Computed values

C2 Co1 Lu2 Rh1 (#47), (100)-plane biaxial strain: +1.5%, cell clamped out of plane | PBEsol | average distance from each atom to its closest neighbor 2.043 Å | shortest Lu–neighbor distance in the first coordination shell 2.437 Å | longest Lu–neighbour distance in the first coordination sphere 2.494 Å
Al2 Ni1 Ti1 (#139), uniaxially strained by +1.5% along [001] | PBE | net magnetization 0.27 μ_B/atom
Co2 Fe1 Pd1 (#139), (001) in-plane biaxial strain of -1.2% | r2SCAN | strain perpendicular to the (001) plane 1.439 %
Al2 Ba4 Nb1 O12 Ta1 (#139) | PBE | E_form -2.91 eV/atom